Calculated properties

amorphous InGaZnO4 of low density (5.24 g/cm³), O atom (bonded to 1 In, 1 Ga and 1 Zn; 3.48 Å from the defect) at an O vacancy (charge 0; the missing O was bonded to 2 Ga and 2 Zn; nearest metals Ga at 1.5 Å, Ga at 1.6 Å, Zn at 2.5 Å, Zn at 3.3 Å and Zn at 3.6 Å) by LAK on r2SCAN geometries (remark: such values missed their lab check; a learned potential made the glass) -> ¹⁷O quadrupolar coupling constant C_Q 4.51 MHz
amorphous indium gallium zinc oxide with an atomic ratio of In:Ga:Zn = 2:1:1, O atom (bonded to 3 In at 2.00 to 2.07 Å), no defects, quench #1 by HSE06 on r2SCAN geometries (remark: such values missed their lab check; a learned potential made the glass) -> ¹⁷O quadrupolar coupling constant C_Q 5.43 MHz